Computed values

DFT (r2SCAN) run on Ti3MoAl8 (Imm2) finished: V/N = 15.5 Å³ per atom
AM05 run on Lu2CoRu5B4 (Cmmm) finished: V/N = 12.3 Å³ per atom